Simulation summary

When the (11-20) surface of La2 Mg1 Mn1 O6 [#148] (11.0 Å film) is calculated with DFT-r2SCAN, the magnetization M is 0.30 Bohr magnetons per atom.
We ran DFT-PBEsol on a (100) film of WCo3 (about 8 Å thick ({0001} on the underlying hexagonal axes), with Ir for the outermost Co) and found that its magnetization M is 0.21 Bohr magnetons per atom.
We ran WC on Fe1 Ni5 [#123] and found that its magnetization M is 0.93 Bohr magnetons per atom.
We ran LDA+U on DyNiSb2 [P4/nmm] and found that its magnetization M is 1.27 Bohr magnetons per atom.
We ran PBEsol+SOC on rock-salt TmAs and found that its magnetization M is 0.71 Bohr magnetons per atom.
We ran HSE12s on Co2 La1 Pt3 [#65] and found that its magnetization M is 0.84 Bohr magnetons per atom.
We ran DFT-PBEsol on In1 O3 V1 [#161] and found that its magnetization M is 0.39 Bohr magnetons per atom.
When the (110) surface of MnFe2Ge [F-43m] (6.0 Å film) is calculated with DFT-r2SCAN, the magnetization M is 2.25 Bohr magnetons per atom.
We ran DFT-PBEsol on the (100) surface of Mn1 S3 Zr1 [#11] (13.9 Å film) and found that its magnetization M is 0.90 Bohr magnetons per atom.
When the (101) surface of Al5 Co2 Ni2 Pt1 [#123] (5.5 Å film) is calculated with DFT-HSE06, the magnetization M is 0.37 Bohr magnetons per atom.
We ran r²SCAN+rVV10 on the (001) surface of Cr2 Pt4 Rh3 [#12] (15.3 Å film) (remark: not the ground state; doubtful) and found that its magnetization M is 0.34 Bohr magnetons per atom.
We ran rMS-RPBEl on the (110) surface of Au1 Fe2 Pt1 [#123] (3.8 Å film) and found that its magnetization M is 1.75 Bohr magnetons per atom.